First-principles data

r2SCAN meta-GGA run on Ti3SiO [Cmcm] finished: electron-phonon resistivity at 300 K = 30.0 micro-ohm cm
r2SCAN meta-GGA run on PdSc [No. 221] finished: electron-phonon resistivity at 300 K = 11.0 micro-ohm cm
r2SCAN meta-GGA run on Zn5Pr [No. 191] finished: electron-phonon resistivity at 300 K = 30.0 micro-ohm cm
PBEsol with spin–orbit coupling run on WTa [No. 227] finished: electron-phonon resistivity at 300 K = 6.7 micro-ohm cm
r2SCAN meta-GGA run on HfRuIrIn [F-43m] finished: electron-phonon resistivity at 300 K = 14.0 micro-ohm cm
r2SCAN meta-GGA run on YRhGe [Pnma] finished: electron-phonon resistivity at 300 K = 50.0 micro-ohm cm
r2SCAN meta-GGA run on ZnPd5S [No. 123] finished: electron-phonon resistivity at 300 K = 39.0 micro-ohm cm
r2SCAN meta-GGA run on Hf4BN3 [Pm-3m] finished: electron-phonon resistivity at 300 K = 21.0 micro-ohm cm
r2SCAN meta-GGA run on Pt3PrB [No. 99] finished: electron-phonon resistivity at 300 K = 8.2 micro-ohm cm
r2SCAN meta-GGA run on Y2SrSe3 [No. 164] finished: electron-phonon resistivity at 300 K = 74.0 micro-ohm cm
PBEsol with spin–orbit coupling run on CsCl-type TlY finished: electron-phonon resistivity at 300 K = 43.0 micro-ohm cm
r2SCAN meta-GGA run on SrAg2Ge2 [I4/mmm] finished: electron-phonon resistivity at 300 K = 13.0 micro-ohm cm
r2SCAN meta-GGA run on Ta2C (tantalum hemicarbide) [No. 58] finished: electron-phonon resistivity at 300 K = 21.0 micro-ohm cm; vs experiment: TaC0.50 (alloy, β (hexagonal Ta2C)): resistivity = 80.25 μΩ cm
r2SCAN meta-GGA run on Zn3Zr3C [No. 227] finished: electron-phonon resistivity at 300 K = 230.0 micro-ohm cm
r2SCAN meta-GGA run on NiPrGe3 [No. 65] finished: electron-phonon resistivity at 300 K = 32.0 micro-ohm cm
r2SCAN meta-GGA run on RuYSi [No. 62] finished: electron-phonon resistivity at 300 K = 71.0 micro-ohm cm